DFT results

At the r²SCAN level, TiNi3 [#11] shows a mean distance d_avg of the 12 nearest atoms from the Ti site of 2.539 Å.